Calculated properties

- amorphous oxide with a metal composition of In:Ga:Zn = 3:1:1, In atom (neighbours O at 2.05, 2.12, 2.13, 2.15 and 2.35 Å; nearest metal In at 3.10 Å; 2.44 Å from the defect) at interstitial H (charge +1; as a hydroxyl; nearest metals In at 2.4 Å, In at 2.8 Å, Zn at 2.8 Å, In at 2.8 Å and In at 2.9 Å): r2SCAN ΔSCF (remark: not checked against measurements; a learned potential made the glass; without the cell's charged background, about 0.2 eV higher per unit of positive charge) In 3d XPS binding energy shift vs. the mean over In atoms in the defect-free film 0.27 eV
- GaN(0001) fully covered by OH and H2O in a 3:1 ratio, one per top Ga site, reaction O-H* + SiMe3(NMe2) → O-SiMe3* + HNMe2 (SiMe3(NMe2) = (dimethylamino)trimethylsilane), 1.05 nm² surface unit cell: ωB97M-V//r2SCAN+rVV10 (remark: r2SCAN+rVV10 missed its lab check on barriers; the polar slab has an unscreened field; the saddle may be that of another motion; the slab has a lower form) surface reaction barrier starting from the adsorbed state 1.31 eV, E_TS relative to the separated reactants 0.66 eV
- gaseous BF(OH), name: fluoro(hydroxo)boron: ωB97X-D3(BJ) harm. freq. (mode 1/6, ascending) 500 cm^-1, harm. freq. (mode 2/6, ascending) 540 cm^-1, harm. freq. (mode 3/6, ascending) 950 cm^-1, harm. freq. (mode 4/6, ascending) 1190 cm^-1, harm. freq. (mode 5/6, ascending) 1446 cm^-1, harm. freq. (mode 6/6, ascending) 3906 cm^-1
- Zr2Ga (space group I4/mcm), at the r2SCAN equilibrium geometry: LAK + Boltzmann transport with a constant mean free path (remark: not checked against measurements) three-axis average of the transverse orbital MR at a field-mean free path product of 100 T nm 3.1 %, three-axis average of the transverse orbital MR at a field-mean free path product of 1000 T nm 56 %, orbital LMR at B × MFP = 100 T nm (mean of three axes) 1.4 %, orbital LMR at B × MFP = 1000 T nm (mean of three axes) 22 %
- amorphous oxide with a metal composition of In:Ga:Zn = 2:1:1, In atom (bonded to 6 O; 2.71 Å from the defect) at interstitial H (charge +1; as a hydroxyl; nearest metals Zn at 2.3 Å, In at 2.6 Å, In at 2.7 Å, In at 2.9 Å and In at 2.9 Å): r²SCAN (remark: such values missed their lab check, which had only other elements; a learned potential made the glass) ¹¹⁵In C_Q 128 MHz, electric field gradient asymmetry parameter 0.72
- surface reaction CH3C(O)2CHC(CH3)O(ads) + O(ads) → CH3C(O)2CHC(CH2)O(ads) + OH(ads) on Ru(10-11): r2SCAN+rVV10//rev-vdW-DF2 (remark: not checked against measurements) Δ_rE for separately adsorbed species 0.01 eV
- N adatom on Al/Ni-terminated NiAl(110) at an initial O coverage of 10.7 nm⁻², 0.94 nm² surface supercell: r2SCAN+rVV10//rev-vdW-DF2 (remark: the same calculation in rev-vdW-DF2 missed its lab check on clean surfaces; the surface itself rearranges) formation energy (reference species: NH3(g), H2(g)) 0.19 eV, adsorption energy penalty vs. the clean surface (positive = weaker binding) -0.24 eV
- Mg-doped orthorhombic Pbcn HfO2 with 3.12% of cation sites doped and charge-compensating O vacancies on 1.56% of O sites, on a (001) polar-phase template at 0% epitaxial strain, in its own energetically favored orientation, one Hf31MgO63 quasirandom configuration: r²SCAN (remark: not checked against measurements) shortest pseudocubic lattice parameter 5.028 angstrom, intermediate pseudo-cubic cell parameter 5.239 angstrom, pseudocubic long-axis length 5.629 angstrom
- Fe adatom on a free-standing 1T-HfSe2 monolayer with a nearest-neighbour Se divacancy across the layer, one vacancy in the top and one in the bottom face: HSE06+rVV10 on r2SCAN+rVV10 geometries (remark: not checked against measurements; the empty opening is metastable; assumes that the spin changes freely) energy barrier for passing through the monolayer from the landing site 1.14 eV
- aqueous-phase scission of the aluminum–oxygen bond in AlF2(H2O)-OAl(OH)2(H2O) (a molecular model for Al2O3) by HCl, 3 extra explicit H2O, [preassociated etchant] = 1 M, via initial coordination of the entering group to the metal: ωB97M-V/C-PCM//B3LYP-D4 (remark: this method missed its lab check; includes the metal's uptake of water; the metal may hold too few waters; forms with a further bridge, which can be much lower, were left out) reactant-complex free energy at 25 °C, referenced to the free reactants -47.6 kJ/mol, activation free energy from the separated reactants to the first transition state (Al–Cl bond formation) at 25 °C -30.5 kJ/mol, relative free energy of the pre-cleavage intermediate carrying a new non-aqua ligand on the metal (25 °C, sum of isolated reactants set to zero) -48.9 kJ/mol, Gibbs free energy change ΔG on going from the separated reactants to the second TS (Al–O scission) at 25 °C -9.8 kJ/mol, product-complex free energy at 25 °C, referenced to the free reactants -6.1 kJ/mol
- Si2N2O (space group Cmc21), zinc replacing silicon (Zn_{Si}), charge +1, spin 3/2, about C1 symmetry, nucleus: O with 2 Si at 1.61 to 1.64 Å, 2.64 Å from the atom with the most spin: DD-PBE0 on HSE06 geometries (remark: not fully relaxed) isotropic part of the ¹⁷O hyperfine tensor -4.64 MHz, uniaxial hyperfine constant b of the oxygen-17 nucleus (A∥ = a + 2b) -1.50 MHz, quadrupolar coupling constant χ of oxygen-17 -5.19 MHz, net spin within the atom's Voronoi cell 0.023 electrons
- the aqueous oxidation of the Ge-Ge bond of Ge(GeH3)(OH)2-GeH3 (a cluster model of germanium) by HOCl, 3 further explicit waters, etchant at 1 mol/L, multistep oxidation: PBE0-D3(BJ)/SMD//B3LYP-D4 (remark: this method missed its lab check) reactant-complex free energy at 25 °C, referenced to the free reactants 10.3 kJ/mol, first transition-state Gibbs energy referenced to infinitely separated reactants (germanium–oxygen bond formation and 3 hydrogen transfers, 25 °C) 67.6 kJ/mol, Gibbs free energy change for forming the intermediate adduct from the separated reactants at 25 °C 24.3 kJ/mol, Gibbs energy of the second transition state relative to the separated reactants (Ge-O forms, Ge-Ge breaks and O-Cl breaks, 25 °C) 82.1 kJ/mol, product-complex free energy at 25 °C, referenced to the free reactants -292.5 kJ/mol
- low-density amorphous InGaZnO4 (5.24 g/cm³), In atom (bonded to 5 O; 3.64 Å from the defect) at an O vacancy holding two H (charge +2; as one H on metal and a hydroxyl; the missing O was bonded to 1 In, 1 Ga and 1 Zn; nearest metals Ga at 1.6 Å, Zn at 2.0 Å, Zn at 3.0 Å, In at 3.0 Å and In at 3.6 Å): HSE06 on r2SCAN geometries (remark: such values missed their lab check, which had only other elements; a learned potential made the glass) ¹¹⁵In C_Q 268 MHz
- bare TiN(100) surface, reaction HfCp(OMe)3 → Hf(C5H5)(OMe)2* + OMe* (HfCp(OMe)3 = (cyclopentadienyl)trimethoxohafnium), 1.16 nm² surface unit cell: RPBE//r2SCAN+rVV10 (remark: not checked against measurements) E(adsorbed products) − E(separated reactants) 0.18 eV
- hydroxylated (101) surface of α-cristobalite SiO2, 4.9 OH nm⁻², all single silanols, reaction O-Si(nPr)Cl2* + H → O-SiCl2* + C3H8 (ligand's removal by a hydrogen atom; following O-H* + Si(nPr)Cl3 → O-Si(nPr)Cl2* + HCl; the grafted Si is bonded to one O of the surface), surface cell area 1.63 nm²: HSE06-D3(BJ)//r2SCAN+rVV10 (remark: not checked against measurements) barrier height referenced to the adsorbed state 1.12 eV, E_TS relative to separated reactants 1.14 eV, activation energy of the reverse reaction starting from an intermediate 1.80 eV, E_a,overall incl. desorption (largest energy increase from any state to a later one) 1.14 eV
- bare W(110), reaction HfCp(NMe2)3 → C11H22HfN3* + H* (by C-H scission; HfCp(NMe2)3 = (cyclopentadienyl)tris(dimethylamido)hafnium) at a full inhibitor layer of benzaldehyde (bound by benzaldehyde → C7H5O* + ½ H2; 2.0 per nm²), less one molecule per cell,, 1.48 nm² cell, gas at 10 Pa: transition-state theory on r2SCAN+rVV10 (remark: not checked against measurements; an unconfirmed saddle; with estimated vibrations) base-10 logarithm of the per-site net rate in s⁻¹ at 150 °C, assuming no competing reactions 4.1, base-10 logarithm of the per-site net rate in s⁻¹ at 250 °C, assuming no competing reactions 4.1, base-10 logarithm of the per-site net rate in s⁻¹ at 350 °C, assuming no competing reactions 4.0
- P in place of one Nb atom 4.1 Å below the Si-terminated NbSi2(10-12) surface, P relaxes off the site: rev-vdW-DF2 (remark: this method missed its lab check on pure metals; metastable, as a structure with a displaced host atom lies lower) ΔE for host + PH3(g) → host with P in place of one Nb + 3/2 H2(g) + Nb(s) 3.47 eV
- gaseous TeI3⁻, anion of: tellurium triiodide: ωB97M-V//ωB97X-D3(BJ) spin multiplicity of the lowest electronic state 1
- gaseous PtF5, name: platinum pentafluoride: B2GP-PLYP-D3(BJ)//ωB97X-D3(BJ) (remark: not checked against measurements) ionization energy (adiabatic) 12.93 eV, vertical electron affinity EA_v 5.44 eV, adiabatic electron affinity (EA_a) 5.74 eV, vertical electron detachment energy of the anion 6.01 eV
- gas-phase dissociation BMe(OiPr)⁻ → BMe + OiPr⁻: ωB97M-V//ωB97X-D3(BJ) (remark: not checked against measurements) dissociation energy (T = 0 K) 3.11 eV
- CH2C(CH)NC(CH3)NC(CH2)CH2 on Ni-terminated δ-Ni2Si(100), indexed with b < a < c: rev-vdW-DF2 shortest C–Ni bond length between adsorbate and surface 1.90 angstrom, shortest N–Si bond length between adsorbate and surface 1.84 angstrom, shortest N–Ni bond length between adsorbate and surface 1.93 angstrom, longest C–C bond in the adsorbed species 1.50 angstrom, d_max(C-N) within the adsorbate 1.44 angstrom
- dissociation of InClBr2 into InClBr and Br in the gas phase: ωB97M-V//ωB97X-D3(BJ) (remark: not checked against measurements) bond dissociation energy D_0 3.11 eV
- amorphous Ga-Zn oxide (Ga:Zn = 1:5), Zn atom (neighbours O at 1.93, 1.93 and 2.01 Å; H at 1.78 Å; nearest metal Zn at 2.71 Å; 1.78 Å from the defect) at an O vacancy holding one H (charge +1; as H on metal; the missing O was bonded to 4 Zn; nearest metals Zn at 1.8 Å, Zn at 1.9 Å, Zn at 1.9 Å, Zn at 2.7 Å and Ga at 3.8 Å): LAK on r2SCAN geometries (remark: such values missed their lab check; a learned potential made the glass) C_Q(⁶⁷Zn) -15.3 MHz, electric field gradient asymmetry parameter 0.36
- amorphous oxide with a metal composition of In:Ga:Zn = 5:1:3, O atom (bonded to 1 In and 3 Zn; to 2 In and 2 Zn without the defect; 3.30 Å from the defect) at an O vacancy holding one H (charge -1; as H on metal; the missing O was bonded to 2 In, 1 Ga and 1 Zn; nearest metals In at 1.8 Å, In at 1.9 Å, In at 2.7 Å, In at 3.3 Å and Ga at 3.6 Å): r²SCAN (remark: not checked against measurements; a learned potential made the glass; it may ionize in a larger cell; metals trap two of the electrons, and in HSE06 such forms are almost never as stable as charge +1; without the cell's charged background, about 0.2 eV higher per unit of positive charge; with the core hole its sign may differ) initial-state O 1s core-level binding energy shift relative to the O average in the defect-free film -0.21 eV, ΔE_B(O 1s, initial state) with respect to the same site in the defect-free cell -0.27 eV
- the aqueous cleavage of the Ge-Ge bond of GeH2F-GeH3 (a cluster model of germanium) by OH⁻, 3 further explicit waters, etchant at 1 mol/L, associative path: ωB97M-V/SMD//B3LYP-D4 (remark: this method missed its lab check; the change with temperature is unreliable; ωB97M-V's barriers for Ge and SiGe are far above those from measured etch rates) activation free energy at 80 °C (largest rise from the reactants or any earlier minimum) 87.7 kJ/mol, log₁₀(k_TST/s⁻¹) per bond (80 °C, [etchant] = 1 M) -0.1
- H-covered diamond(001)-2×1, reaction H* + H* → H2(g) (recombinative desorption) at the two atoms of one dimer (C-H and C-H), 1.01 nm² cell: RPBE//r2SCAN+rVV10 (remark: not checked against measurements) ΔE to the non-interacting products (reaction energy) 3.36 eV, energy change of reaction up to the adsorbed products 3.37 eV, E_des (product) -0.01 eV
- Rh (space group Fm-3m), (111) top surface, current along [10-1], single crystal with fully diffuse surfaces: r2SCAN + a Boltzmann size-effect model (remark: not checked against measurements) resistivity of a 5 nm wide square wire at 295 K 9.97 micro-ohm cm, resistivity of a 10 nm wide square wire at 295 K 7.26 micro-ohm cm, resistivity of a 20 nm wide square wire at 295 K 5.85 micro-ohm cm
- monoclinic P21/c ZrO2 doped with 6.25% Ti on the cation sites, on a (001) polar-phase template at -2% epitaxial strain, in its own energetically favored orientation, one Zr30Ti2O64 quasirandom configuration: r2SCAN+rVV10 average AIM (Bader) charge of Ti 2.35 e, average AIM (Bader) charge of Zr 2.68 e, average AIM (Bader) charge of O -1.33 e
- gaseous AlCl2(OiPr), name: dichloro(isopropoxo)aluminium: ωB97M-V without VV10//ωB97X-D3(BJ) molecular dipole moment 2.25 D
- amorphous oxide with a metal composition of In:Ga:Zn = 1:1:2, O atom (neighbours Zn at 1.94 Å (which has 4 O), Ga at 1.98 Å (4 O), In at 2.24 Å (5 O), In at 2.32 Å (6 O); 2.32 Å from the defect) at an O vacancy (charge +2; the missing O was bonded to 2 Ga and 1 Zn; nearest metals Ga at 2.1 Å, Zn at 2.4 Å, Zn at 3.1 Å, Ga at 3.2 Å and Zn at 3.5 Å): LAK ΔSCF on r2SCAN geometries (remark: not checked against measurements; a learned potential made the glass; without the cell's charged background, about 0.2 eV higher per unit of positive charge) O 1s XPS binding energy shift vs. the mean over O atoms in the defect-free film 0.85 eV
- wurtzite-type Al0.83Sc0.17N with indium substituted on 2.08% of the cation sites, zero pressure, one Al39Sc8InN48 SQS, single-domain state: HSE06 (remark: not checked against measurements) second-order elastic constant C11 348 GPa, second-order elastic constant C12 144 GPa, second-order elastic constant C13 125 GPa, second-order elastic constant C33 287 GPa, second-order elastic constant C44 108 GPa
- (2×1)-reconstructed Si(100) surface with each dimer atom capped by a single H, etch step (*Si)2(*SiH)SiF + HF(g) + H2O(g) → (*Si)2SiF2 + *SiH2 + H2O(g) (HF breaking the Si-Si dimer bond, with H2O as the proton's relay; doped with P; P in place of a subsurface Si, two bonds from the site), 1.18 nm² supercell: HSE06-D3(BJ)//r2SCAN+rVV10 (remark: r2SCAN+rVV10 missed its lab check on barriers; a higher saddle may lie on the way; a state is metallic, and so sensitive to the k-mesh; for very heavy doping, and the dopant's effect is uncertain by about 0.1 eV; its electronic state is in doubt; the saddle covers only part of the step) E_act (adsorbed reactants → TS) 1.13 eV, TS energy relative to isolated reactants 0.39 eV, ΔE‡_rev (adsorbed products → TS) 1.78 eV